Simulation summary

[r²SCAN ΔSCF on r²SCAN+rVV10 geometries] HfO2(-111) (monoclinic, clean surface), P atom (in Cl2P; bonded to 2 Cl, and to O of the surface) of reacted PCl3 (split into Cl2P (on Hf and O) and Cl (on Hf)), θ = 0.76 nm⁻² (remark: not checked against measurements; other products may be lower): core-level P 2p3/2 binding-energy shift (relative to P bonded to 3 Cl in gaseous PCl3) = -1.28 eV, initial-state part of the P 2p3/2 shift (relative to P bonded to 3 Cl in gaseous PCl3) = 0.11 eV, final-state (screening) part of the P 2p3/2 shift (relative to P bonded to 3 Cl in gaseous PCl3) = -1.39 eV